Compound & Space group & System & Theory & Volume [Å³/atom] \\
\hline
ordered W$_{0.5}$Mo$_{0.5}$ & Cmmm, orthorhombic & -1% biaxial strain parallel to (001) & MACE-MPA-0 (machine-learned potential) & 15.7 \\